{"compound": "Cu on S's site in free-standing monolayer 2H-WS2", "method": "r²SCAN+rVV10", "remark": "a lower bound, as the guest's own compounds aren't counted; not checked against measurements", "formation energy when neutral (W-rich, with Cu from fcc Cu) [eV]": 2.85, "formation energy when neutral (S-rich, with Cu from fcc Cu) [eV]": 4.13}
{"compound": "substitutional defect O_S in an unsupported 1T-HfS2 sheet one monolayer thick", "method": "r²SCAN+rVV10", "remark": "a lower bound, as the guest's own compounds aren't counted; not checked against measurements", "formation energy when neutral (Hf-rich, with O from O2 gas) [eV]": -5.15, "formation energy when neutral (S-rich, with O from O2 gas) [eV]": -2.54}